First-principles data

Compound; Space group; Theory; Remark; Directionally averaged hole effective mass (harmonic mean) [m0]
In₂YCsBr₆; R3; LDA; doubtful: it relaxed to a cell whose proportions differ from the given one's by over 8%; 1.185
PtZnSrO₄; P2/m; HSE06; doubtful; 1.085